trigonal NaAcAu2P2 (P-3m1)
functional: r2SCAN
atomic volume: 22 Å3/atom

monoclinic Na4TcN3 (Cc)
functional: r2SCAN
atomic volume: 16 Å3/atom

orthorhombic BPI3Br3 (Pnma)
functional: r2SCAN+rVV10
atomic volume: 33 Å3/atom

rhombohedral Y8CAs3S3 (R-3m)
functional: r2SCAN
atomic volume: 24 Å3/atom

SnS2 (P63/mmc)
functional: r2SCAN+rVV10
atomic volume: 26 Å3/atom

monoclinic Na3NpSn2Te6 (C2/m)
functional: r2SCAN+rVV10
atomic volume: 31 Å3/atom

PbCoBr4 (Cmcm)
functional: r2SCAN+U+rVV10
atomic volume: 32 Å3/atom

FrCo2F6 (Imma)
functional: r2SCAN+U
atomic volume: 16 Å3/atom